Computed values

compound  symmetry  functional  remark  computed E<sub>g</sub>,dir − E<sub>g</sub> (G0W0, no excitonic effects) [eV]
K2Ba3Pd4O8  Pm  G0W0@r²SCAN  -  0.03
HfPdBa<sub>2</sub>O<sub>6</sub>  Fm-3m  G0W0@r²SCAN  -  0.00
NbSbO<sub>4</sub>  Pna2<sub>1</sub>  G0W0@r²SCAN  -  0.20
ordered Ge<sub>0.75</sub>Si<sub>0.25</sub>O<sub>2</sub>  P3<sub>2</sub>21  G0W0@r²SCAN  -  0.06
disodium tellurite  P2<sub>1</sub>/c  G0W0@r²SCAN  -  0.06
TiInPrBaO<sub>6</sub>  Pc  G0W0@r²SCAN  4f levels left out  0.03
GaInS<sub>3</sub>  Pnnm  G0W0@r²SCAN  -  0.13
GaInLi<sub>2</sub>Se<sub>4</sub>  I-4  G0W0@r²SCAN  -  0.00
beryllium aluminum oxide  Pnma  G0W0@r²SCAN  -  0.00
NbMgYCaO<sub>6</sub>  P2<sub>1</sub>  G0W0@r²SCAN  -  0.05